Simulation summary

We ran HSE06 hybrid DFT on Zr2CO (R-3m) (at 6 GPa) and found that its calculated energy band gap is 0.00 eV.